Computed values

According to DFT (r2SCAN), AlSb (space group P4₂/mnm) (ε_[110] = -1%, uniaxial) has a wavenumber of the lowest-lying optical phonon at the Brillouin zone centre (negative if imaginary) of 19.32 cm-1, a direction-averaged lattice contribution to the thermal conductivity at 300 K of 19.00 W/(m K), a lattice contribution to the thermal conductivity normal to the c axis at 300 K of 16.35 W/(m K), a κL along the c axis at 300 K of 24.30 W/(m K) and an average lattice thermal conductivity of the isotopically pure crystal at 300 K of 19.36 W/(m K). As measured, unstrained AlSb (F-43m) has a thermal conductivity of 0.56 W/(cm K), or 56 W/(m K). As measured, unstrained AlSb (zincblende, F-43m) has a thermal conductivity of 0.56 W/(cm K) (300 K) and a thermal conductivity of 57 W/(m K) (298 K).
According to CHGNet 0.3.0 (machine-learned potential), PdNiPt₈ (space group P4/m) (+1.6% biaxial strain in (001), no Poisson relaxation) has a wavenumber of the lowest-lying optical phonon at the Brillouin zone centre (negative if imaginary) of 47.70 cm-1.
According to DFT (r2SCAN), tetragonal LaVO4 (space group I41/amd) has a wavenumber of the lowest-lying optical phonon at the Brillouin zone centre (negative if imaginary) of 83.55 cm-1, a direction-averaged lattice contribution to the thermal conductivity at 300 K of 8.102 W/(m K), a lattice contribution to the thermal conductivity normal to the c axis at 300 K of 7.185 W/(m K), a κL along the c axis at 300 K of 9.936 W/(m K) and an average lattice thermal conductivity of the isotopically pure crystal at 300 K of 8.110 W/(m K).
According to PET-OMat-S (machine-learned potential), Ag₃Mg₅ (space group Cmmm) has a wavenumber of the lowest-lying optical phonon at the Brillouin zone centre (negative if imaginary) of 40.30 cm-1.
At the MACE-MPA-0 (machine-learned potential) level, L12 AlPt₃ shows a wavenumber of the lowest-lying optical phonon at the Brillouin zone centre (negative if imaginary) of 93.59 cm-1.
According to PET-OMat-S (machine-learned potential), MnIrCoGe (space group F-43m) (at 12 GPa) has a wavenumber of the lowest-lying optical phonon at the Brillouin zone centre (negative if imaginary) of 180.2 cm-1.
According to DFT-PBEsol, CaMg2S3 (space group P-3m1) has a wavenumber of the lowest-lying optical phonon at the Brillouin zone centre (negative if imaginary) of 130.4 cm-1, an average ε∞ of 5.506, a n∞ (orientational average) of 2.346 and a birefringence n∥ − n⊥ relative to the optic axis of 0.007.
According to hybrid DFT (HSE06), AuLaO₂ (space group R3̄m) has a wavenumber of the lowest-lying optical phonon at the Brillouin zone centre (negative if imaginary) of 84.55 cm-1.